DFT results

r2SCAN gives the ordered Mg0.25Cd0.75S (0 1 0) surface (P21/m) (9.5 Å film) an electron affinity (EA) of 4.69 eV.

LDA gives an isolated sheet of ordered Sn0.25Ge0.75S0.375Se0.625 (Pm) (2 layers) (remark: doubtful: the reference from which the result counts may be unsound) an electron affinity (EA) of 3.94 eV.

PBEsol predicts that a thin (110)-oriented layer of MgTe (about 12 Å thick, with Se for the outermost Te) has an electron affinity (EA) of 4.02 eV.

PBE predicts that the (11-20) surface of CdZnS2 (P3m1) (5.9 Å film) has an electron affinity (EA) of 3.92 eV.

LAK gives the ordered Ga1.5Al1.5As1.5Sb0.5Bi (0 1 0) surface (Cm) (6.4 Å film) an electron affinity (EA) of 4.48 eV.

PBEsol gives a sheet of Mo2TeSSe2 an electron affinity (EA) of 3.74 eV.

r2SCAN gives a (110) film of CsCl (about 8 Å thick, with Ag for the outermost Cs) an electron affinity (EA) of 6.00 eV.

HSE06@PBE predicts that the (100) surface of SiO2 (I41/amd) (3.5 Å film) has an electron affinity (EA) of 2.42 eV. As measured, SiO2 (amorphous) has an electron affinity of 0.9 eV (300 K, approximate).

LDA gives the ordered LaGa0.5Al0.5O3 (1 0 0) surface (I4/m) (10.8 Å film) an electron affinity (EA) of 3.27 eV.

PBE+D2 predicts that a sheet of InTe (P63/mmc) (1 layer) has an electron affinity (EA) of 3.88 eV.

PBEsol gives the LiSbTe2 (11-20) surface (P-3m1) (6.4 Å film) an electron affinity (EA) of 4.60 eV.

PBE+D3(BJ) gives the rutile GeO2 (0 0 1) surface (P42/mnm) (4.4 Å film) an electron affinity (EA) of 6.37 eV.

PBE gives the ordered Ga0.5Al0.5As0.5Sb0.5 (11-20) surface (P3m1) (10.6 Å film) an electron affinity (EA) of 3.93 eV.

HSE06 gives the Pb2SnSeTe2 (10-10) surface (P-3m1) (7.8 Å film) an electron affinity (EA) of 3.97 eV.

LDA gives the ordered In0.5Ga0.5P0.5Sb0.5 (11-20) surface (P3m1) (8.4 Å film) an electron affinity (EA) of 4.11 eV.

rev-vdW-DF2 gives an isolated sheet of GeSb2Te4 (R3m) (1 layer) (remark: doubtful) an electron affinity (EA) of 4.94 eV.

LDA predicts that the cubic CsO4Cl (0 0 1) surface (12.1 Å film) has an electron affinity (EA) of 1.85 eV.

PBE predicts that an isolated sheet of ordered GaTe0.5Se0.5 (R3m) (2 layers) (remark: doubtful) has an electron affinity (EA) of 3.88 eV.

PBE predicts that the ordered Ga0.75In0.25N (0 1 0) surface (Cm) (6.6 Å film) has an electron affinity (EA) of 4.46 eV.

LDA predicts that the (1 0 0) face of lautite (CuAsS) (Pnma) (5.6 Å film) has an electron affinity (EA) of 4.44 eV.

LDA gives the hexagonal InGaO3 (10-10) surface (P63/mmc) (8.6 Å film) an electron affinity (EA) of 5.15 eV.

LDA predicts that the CuPt-ordered In0.5Ga0.5Sb (11-20) surface (8.9 Å film) has an electron affinity (EA) of 4.12 eV.

HSE06@PBE gives a thin (100)-oriented layer of BaHCl (about 9 Å thick, with Sr for the outermost Ba) an electron affinity (EA) of 1.22 eV.

HSE06 predicts that the AgCuCl2 (11-20) surface (P3m1) (7.9 Å film) has an electron affinity (EA) of 3.67 eV.